DFT results

| Compound | System | Functional | Remark | Initial-state O 1s core-level binding energy shift relative to the O average in the defect-free film [eV] | Initial-state O 1s core-level binding energy shift relative to the same atom in the defect-free structure [eV] |
|---|---|---|---|---|---|
| a-In-Zn-O (cation ratio In:Zn = 1:5) | O atom (bonded to 2 In and 3 Zn; 3.82 Å from the defect) at an O vacancy with one H 2.7 Å away (charge -1; as H on metal; the missing O was bonded to 4 Zn; the metals nearest to the vacant site are Zn at 1.6 Å, Zn at 1.7 Å, Zn at 1.7 Å, Zn at 2.8 Å and Zn at 3.1 Å) | r2SCAN | not checked against measurements; a learned potential made the glass; metals trap two of the electrons, and in HSE06 such forms are almost never as stable as charge +1; without the cell's charged background, about 0.2 eV higher per unit of positive charge; with the core hole its sign may differ | 0.20 | -0.18 |
| amorphous indium gallium zinc oxide with an atomic ratio of In:Ga:Zn = 2:1:3 | O atom (bonded to 1 In, 1 Ga and 2 Zn; 3.15 Å from the defect) at interstitial H (charge -1; as H on metal; nearest metals In at 1.9 Å, In at 2.5 Å, In at 2.5 Å, Zn at 2.5 Å and Ga at 2.7 Å) | r2SCAN | not checked against measurements; a learned potential made the glass; usually not the lowest form at this charge; without the cell's charged background, about 0.2 eV higher per unit of positive charge; with the core hole its sign may differ | 0.39 | -0.04 |
| amorphous indium gallium zinc oxide with an atomic ratio of In:Ga:Zn = 2:3:1 | O atom (bonded to 4 Ga; 2.62 Å from the defect) at an O vacancy holding two H (charge +2; as one H on metal and a hydroxyl; the missing O was bonded to 1 In, 2 Ga and 1 Zn; nearest metals Ga at 1.8 Å, Ga at 2.3 Å, In at 2.4 Å, Zn at 2.8 Å and Ga at 3.4 Å) | r2SCAN | not checked against measurements; a learned potential made the glass; without the cell's charged background, about 0.2 eV higher per unit of positive charge; with the core hole its sign may differ | 0.39 | 0.23 |
| a-Ga-Zn-O (cation ratio Ga:Zn = 1:1) | O atom (bonded to 2 Ga and 1 Zn; 1.53 Å from the defect) at interstitial H (charge +1; as a hydroxyl; nearest metals Zn at 2.3 Å, Ga at 2.3 Å, Zn at 2.4 Å, Ga at 2.6 Å and Ga at 2.6 Å) | r2SCAN | not checked against measurements; a learned potential made the glass; without the cell's charged background, about 0.2 eV higher per unit of positive charge; with the core hole its sign may differ | -0.04 | 0.42 |
| amorphous In-Ga-Zn oxide (In:Ga:Zn = 1:4:1) | O atom (bonded to 2 Ga and 2 Zn; 2.55 Å from the defect) at interstitial H (charge +1; as a hydroxyl; nearest metals Ga at 2.3 Å, Ga at 2.4 Å, Zn at 2.5 Å, Zn at 2.6 Å and Ga at 3.1 Å) | r2SCAN | not checked against measurements; a learned potential made the glass; without the cell's charged background, about 0.2 eV higher per unit of positive charge; with the core hole its sign may differ | 0.71 | 0.50 |
| a-In-Ga-O (cation ratio In:Ga = 1:5) | O atom (bonded to 1 In and 2 Ga; 2.60 Å from the defect) at interstitial H (charge -1; as H on metal; nearest metals Ga at 1.5 Å, In at 2.3 Å, Ga at 2.3 Å, Ga at 3.5 Å and Ga at 3.5 Å) | r2SCAN | not checked against measurements; a learned potential made the glass; usually not the lowest form at this charge; includes a lasting rearrangement of the glass; without the cell's charged background, about 0.2 eV higher per unit of positive charge; with the core hole its sign may differ | -0.53 | -0.21 |
| amorphous indium gallium zinc oxide with an atomic ratio of In:Ga:Zn = 1:2:1 | O atom (neighbours Ga at 1.85 Å (which has 4 O), In at 2.12 Å (5 O), In at 2.12 Å (4 O); 3.14 Å from the defect) at an O vacancy holding one H (charge +1; as H on metal; the missing O was bonded to 2 In and 1 Ga; nearest metals Ga at 1.9 Å, In at 2.3 Å, In at 2.3 Å, Zn at 3.0 Å and In at 3.7 Å) | r2SCAN | not checked against measurements; a learned potential made the glass; without the cell's charged background, about 0.2 eV higher per unit of positive charge; with the core hole its sign may differ | 0.17 | 0.32 |
| a-In-Ga-O (cation ratio In:Ga = 2:1) | O atom (bonded to 1 In and 2 Ga; 3.06 Å from the defect) at an O vacancy holding one H (charge +1; as H on metal; the missing O was bonded to 2 In and 2 Ga; nearest metals Ga at 2.0 Å, In at 2.0 Å, In at 2.2 Å, Ga at 2.5 Å and Ga at 3.7 Å) | r2SCAN | not checked against measurements; a learned potential made the glass; without the cell's charged background, about 0.2 eV higher per unit of positive charge; with the core hole its sign may differ | 0.03 | -0.09 |
| amorphous indium gallium zinc oxide with an atomic ratio of In:Ga:Zn = 3:2:1 | O atom (bonded to 1 In, 1 Ga and 1 Zn; 2.65 Å from the defect) at interstitial H (charge -1; as H on metal; nearest metals In at 1.8 Å, Ga at 2.5 Å, Zn at 2.7 Å, In at 3.0 Å and Ga at 3.1 Å) | r2SCAN | not checked against measurements; a learned potential made the glass; usually not the lowest form at this charge; without the cell's charged background, about 0.2 eV higher per unit of positive charge; with the core hole its sign may differ | -0.15 | -0.22 |
| a-In-Ga-O (cation ratio In:Ga = 1:1) | O atom (bonded to 2 In and 1 Ga; 3.55 Å from the defect) at an O vacancy (charge 0; the missing O was bonded to 3 In and 1 Ga; nearest metals In at 1.7 Å, In at 2.0 Å, In at 2.4 Å, Ga at 2.4 Å and Ga at 3.4 Å) | r2SCAN | not checked against measurements; a learned potential made the glass; with the core hole its sign may differ | 0.01 | -0.25 |
| amorphous In-Zn oxide (In:Zn = 2:1) | O atom (bonded to 3 In and 1 Zn; 3.91 Å from the defect) at an O vacancy (charge +2; the missing O was bonded to 2 In and 1 Zn; nearest metals In at 2.1 Å, Zn at 2.4 Å, In at 3.0 Å, Zn at 3.0 Å and In at 3.2 Å) | r2SCAN | not checked against measurements; a learned potential made the glass; includes a lasting rearrangement of the glass; without the cell's charged background, about 0.2 eV higher per unit of positive charge; with the core hole its sign may differ | -0.08 | 0.18 |
| amorphous In-Ga-Zn oxide (In:Ga:Zn = 1:1:4) | O atom (bonded to 4 Zn; 3.84 Å from the defect) at an O vacancy with one H 2.1 Å away (charge -1; as H on metal; the missing O was bonded to 1 Ga and 2 Zn; the metals nearest to the vacant site are Ga at 1.5 Å, Zn at 1.6 Å, Zn at 1.9 Å, Ga at 3.3 Å and Zn at 3.4 Å) | r2SCAN | not checked against measurements; a learned potential made the glass; it may ionize in a larger cell; metals trap two of the electrons, and in HSE06 such forms are almost never as stable as charge +1; without the cell's charged background, about 0.2 eV higher per unit of positive charge; with the core hole its sign may differ | -0.04 | -0.03 |
| a-Ga-Zn-O (cation ratio Ga:Zn = 2:1) | O atom (bonded to 2 Ga and 1 Zn; 3.89 Å from the defect) at an O vacancy (charge 0; the missing O was bonded to 2 Ga and 1 Zn; nearest metals Ga at 1.5 Å, Ga at 1.7 Å, Zn at 2.6 Å, Zn at 3.2 Å and Ga at 3.6 Å) | r2SCAN | not checked against measurements; a learned potential made the glass; with the core hole its sign may differ | -0.19 | -0.05 |
| amorphous InGaZnO4 (cooled at 3 K/ps) | O atom (bonded to 2 In and 1 Zn; to 3 In without the defect; 2.07 Å from the defect) at an O vacancy (charge +2; the missing O was bonded to 2 In, 1 Ga and 1 Zn; nearest metals Zn at 2.3 Å, Ga at 2.3 Å, In at 2.4 Å, In at 2.4 Å and Zn at 3.7 Å) | r2SCAN | not checked against measurements; a learned potential made the glass; without the cell's charged background, about 0.2 eV higher per unit of positive charge; with the core hole its sign may differ | 0.07 | 0.36 |
| a-Ga-Zn-O (cation ratio Ga:Zn = 1:5) | O atom (neighbours Ga at 1.84 Å (which has 4 O), Zn at 2.03 Å (4 O), Zn at 2.09 Å (4 O), Zn at 2.17 Å (3 O); 2.99 Å from the defect) at an O vacancy holding one H (charge +1; as H on metal; the missing O was bonded to 1 Ga and 2 Zn; nearest metals Zn at 1.7 Å, Zn at 1.8 Å, Ga at 2.9 Å, Zn at 3.0 Å and Zn at 3.5 Å) | r2SCAN | not checked against measurements; a learned potential made the glass; without the cell's charged background, about 0.2 eV higher per unit of positive charge; with the core hole its sign may differ | -0.02 | 0.39 |